compound & symmetry & system & method & result \\
\hline
(110) La2Ni3Si2 surface & C2/m & 10.4 Å thick film & r2SCAN+rVV10 & surface energy per unit area 1.55 J/m^2 \\
(11-20) Ni3InBi surface & P-6m2 & 4.3 Å thick film & DFT-r2SCAN & average nearest-neighbor distance 2.506 Å; z_max − z_min of the slab's atomic positions 3.013 Å; shortest interatomic distance 2.464 Å \\
Fe3Ir8 & C2/m & (100) surface, 12.2 Å film & DFT-r2SCAN & computed E_gap 0.00 eV \\
AlGeO3 & P-31m & (10-10) surface, 8.4 Å film & WC & computed E_gap 3.03 eV \\
Si5C3 & P3m1 & - & DFT-HSE06 & N(E) within ~0.2 eV of E_F 0.145 states/eV per atom \\
SrMg2O3 & Immm & (010) surface, 6.2 Å film & MVS & electron affinity χ 1.16 eV \\
Rh3Sn4 & R-3m & substitutional copper on the rhodium site (next to 2 Rh and 6 Sn), sublattice concentration 1/12 & MACE-MPA-0 (machine-learned potential) & substitutional energy 0.84 eV \\
Zr3RuZn2 & P-3m1 & - & DFT-r2SCAN & heat of formation -0.41 eV/atom \\